Computed values

According to r2SCAN+U, Fe1 Ge1 O6 Sb1 (P3̄1c) has an EFG V_zz (Sb) of 5.67 ×10²¹ V/m², an EFG asymmetry (Sb) of 0.00, a Sb NQCC (absolute value) of 74.5 MHz, a highest Sb NQR frequency of 22.3 MHz, an EFG V_zz (O) of -11.2 ×10²¹ V/m² and an EFG asymmetry (O) of 0.12.

At the DFT-r2SCAN level, Mg2NiZn3 (R-3m) shows an interband imaginary permittivity ε″ at 0.5 eV of 54, an interband imaginary permittivity ε″ at 0.75 eV of 41, an interband imaginary permittivity ε″ at 1 eV of 34, an interband imaginary permittivity ε″ at 1.25 eV of 33, an interband imaginary permittivity ε″ at 1.5 eV of 31 and an interband imaginary permittivity ε″ at 2 eV of 25.

According to r2SCAN+rVV10 shifted to the HSE06 gap, Au2 Cu1 Rb1 S2 (C2/m) has a theoretical absorption threshold measured from the band-gap energy of 0.62 eV, a photon energy at which the direct absorption coefficient reaches 10 μm⁻¹ of 2.97 eV, a direct optical absorption coefficient α at λ = 589 nm of 0.00 per μm and a limiting efficiency of a 0.5-micrometre-thick solar cell based on the direct absorption spectrum of 7.6 %.

According to DFT-r2SCAN, Au2 In1 Mg2 Sr1 (P3̄m1) has a mean Bader charge on strontium atoms of 1.42 e, a mean Bader charge on magnesium atoms of 1.51 e, a mean Bader charge on gold atoms of -2.03 e and a mean Bader charge on indium atoms of -0.36 e.

At the r2SCAN+rVV10 level, GaSn4Te5 (Immm) shows an EFG V_zz (Ga) of -0.31 ×10²¹ V/m², an EFG asymmetry (Ga) of 0.51, a Ga NQCC (absolute value) of 1.28 MHz and a highest Ga NQR frequency of 0.666 MHz.

At the DFT-r2SCAN level, N1 Pt1 Ta1 V2 (P4/mmm) shows a minimum V–N interatomic distance of 1.98 Å, a minimum Ta–N interatomic distance of 2.10 Å and a minimum Ta–Pt interatomic distance of 2.81 Å.

According to DFT-r2SCAN, In2 K3 O6 Pd1 (C2/m) has a volume of 14.2 Å³/atom.

According to DFT-r2SCAN, I1 La5 Pb3 (P6₃/mcm) has a Pb magnetic moment of -0.07 Bohr magnetons.

At the DFT-r2SCAN level, Au1 Ga2 Pt1 (Pmc2₁) shows a bulk modulus B of 126 GPa.

According to DFT-r2SCAN, Al1 Co1 Nb1 (P6̄2m) has a Nb 4d PDOS at E_F (states/eV/Nb atom) of 0.21, a Co 3d PDOS at E_F (states/eV/Co atom) of 0.15 and an Al 3p PDOS at E_F (states/eV/Al atom) of 0.058.

At the r2SCAN+rVV10 level, AmO2(IO3)2 (P21/c) shows a magnetic moment of 0.00 μB per atom.

According to r2SCAN + SOC, SrTcCl6 (R-3) has a magnetic anisotropy energy density of -0.086 MJ/m³ and a magnetocrystalline anisotropy energy of -0.11 meV per magnetic atom.